| Compound | Symmetry | System | Functional | Surface energy [J/m2] |
|---|---|---|---|---|
| tetragonal niobium diarsenide(110) surface | No. 139 | 9.6-Å-thick slab | PET-OMat-S (machine-learned potential) | 0.72 |